{"compound": "N2 molecule at an interstitial site in amorphous InGaZnO with an In:Ga:Zn ratio of 3:1:2", "system": "at a site beside a void where it rests at charge 0 as an N2 molecule, with N bonded to no metal, and N bonded to no metal, Fermi level at the conduction band minimum, against N2 gas", "method": "HSE06 (relaxed in HSE06)", "remark": "a learned potential made the glass; not checked against measurements; without dispersion; one site in one model", "formation energy (charge 0) [eV]": 0.19}
{"compound": "surface reaction Al(CH3CH(CH2)CH3)2(acac)(ads) → Al(CH3CH(CH2)CH3)2(ads) + acac(ads) on Al/Sc-terminated Al3Sc(111)", "system": "acac: acetylacetonate", "method": "harmonic transition-state theory on r2SCAN+rVV10//rev-vdW-DF2", "remark": "the same calculation in rev-vdW-DF2 missed its lab check on barriers; DFT didn't follow the whole path", "log10 of the forward rate constant in s⁻¹ (200 °C)": 8.6, "log10 of the forward rate constant in s⁻¹ (300 °C)": 9.5, "log10 of the forward rate constant in s⁻¹ (400 °C)": 10.1, "log10 of the backward rate constant in s⁻¹ (300 °C, per site at unit coverages)": 6.2, "log10 of the reaction probability per collision from the gas (300 °C)": 0.0}
{"compound": "dissociation of adsorbed CH2CHCH2O into adsorbed CH2CHCHO and H on Rh(111)", "method": "RPBE//rev-vdW-DF2", "remark": "not checked against measurements", "reaction energy (each species adsorbed separately) [eV]": -0.56}
{"compound": "α-cristobalite SiO2(101) surface with a single-silanol density of 4.9 nm⁻²", "system": "reaction O-MoCl4* + GeH4 → O-MoHCl3* + GeH3Cl (ligand swap with a co-reactant; following O-H* + MoCl5 → O-MoCl4* + HCl; the grafted Mo is bonded to one O of the surface), 1.63 nm² cell", "method": "transition-state theory on HSE06-D3(BJ)//r2SCAN+rVV10 with a ωB97M-V cluster correction", "remark": "not checked against measurements", "log10 of the rate of crossing the barrier in s⁻¹ (from the gas at 1 Torr, per free site, 100 °C)": -6.7, "log10 of the rate of crossing the barrier in s⁻¹ (from the gas at 1 Torr, per free site, 200 °C)": -4.8, "log10 of the rate of crossing the barrier in s⁻¹ (from the gas at 1 Torr, per free site, 300 °C)": -3.6, "log10 of the rate of crossing the barrier in s⁻¹ (from the gas at 1 Torr, per free site, 400 °C)": -2.7, "log10 of the rate constant of crossing the barrier in s⁻¹ (from the adsorbed state, 100 °C)": 1.6, "log10 of the rate constant of crossing the barrier in s⁻¹ (from the adsorbed state, 200 °C)": 3.8}
{"compound": "P21/c monoclinic phase of HfO2 with Gd dopants on 3.12% of cation sites and Nb co-dopants on 3.12%", "system": "stress-free, one quasi-random Hf30GdNbO64 cell", "method": "r2SCAN+rVV10", "mean Born effective charge of Gd [e]": 3.99, "mean Born effective charge of Hf [e]": 5.16, "mean Born effective charge of Nb [e]": 6.13, "mean Born effective charge of O [e]": -2.57}
{"compound": "intermediate of the gas-phase oxidative addition MoCp(CO)(NO) + CH4 → MoH(CH3)Cp(CO)(NO)", "system": "singlet, with both the old and the new bonds", "method": "r2SCAN-D4//ωB97X-D3(BJ) (ωB97X-V for some structures)", "remark": "not checked against measurements", "enthalpy at 298 K relative to the separated reactants [kJ/mol]": -48.8}
{"compound": "bare TiN(100) slab", "system": "reaction [C6H6N]* + MoOF4 → F* + [C6H6N]MoOF3* at a full inhibitor layer of aniline (bound by aniline → C6H6N* + ½ H2; 4.5 per nm²), 1.78 nm² cell, gas at 10 Pa", "method": "transition-state theory on optB88-vdW//r2SCAN+rVV10", "remark": "not checked against measurements; from a constrained structure, not a true saddle; the adsorbed precursor is ionized, so this holds only at about one per cell; the top may be a constrained point on the way into the layer; with estimated vibrations", "log10 of the rate constant of the reaction from the adsorbed state in s⁻¹ (400 °C)": 0.3}
{"compound": "gas-phase oxidative addition CoCp(CO) + H2 → CoH2Cp(CO)", "method": "CCSD(T)//ωB97X-D3(BJ)", "remark": "the same calculation in ωB97M-V missed its lab check on transition metals' reaction enthalpies; a large T1 diagnostic", "reaction enthalpy at 298 K [kJ/mol]": -81.9}
{"compound": "pristine α-Al2O3(0001)", "system": "surface Al atom (bonded to 3 O, and to C of the adsorbate; 0.3 Å above the adsorbate-free surface's top heavy atom) beside reacted AlMe2(OiPr) (split into C4H10AlO (on Al and O) and CH3 (on Al)), coverage 0.73 per nm²", "method": "PBEsol ΔSCF on r2SCAN+rVV10 geometries", "remark": "its lab check passed, but had no case like this; other products may be lower", "core-level Al 2p3/2 binding-energy shift (relative to the substrate's own line) [eV]": 0.64}
{"compound": "CH2C(O)CHC(C)O on the (10-11) surface of ruthenium", "method": "rev-vdW-DF2", "remark": "this method missed its lab check", "formation energy (against CH4(g), H2O(g) and H2(g)) [eV]": 4.30}
{"compound": "the gas-phase dissociative ionization e⁻ + SiFI → SiI + F⁺ + 2 e⁻", "method": "r2SCAN-D4//ωB97X-D3(BJ)", "remark": "not checked against measurements", "thermochemical threshold energy at 0 K [eV]": 23.57}
{"compound": "amorphous In-Ga oxide (In:Ga = 1:5)", "system": "O atom (bonded to 1 In and 2 Ga; 2.54 Å from the defect) at interstitial H (charge -1; as H on metal; nearest metals Ga at 1.6 Å, In at 2.5 Å, Ga at 3.0 Å, Ga at 3.2 Å and Ga at 3.5 Å)", "method": "LAK on r2SCAN geometries", "remark": "such values missed their lab check; a learned potential made the glass; usually not the lowest form at this charge", "quadrupole coupling C_Q of ¹⁷O [MHz]": 4.91}